DFT results

Compound  Space group  System  Method  Result
Co2Pd  Immm  (001) surface, 4.0 Å film  PBEsol  surface energy 2.78 J/m²
BiSb3Se3Te3  Pm  -  revPBE+D3(BJ)  computed widest gap near the Fermi level 0.270 eV; computed gap between filled and empty levels 0.270 eV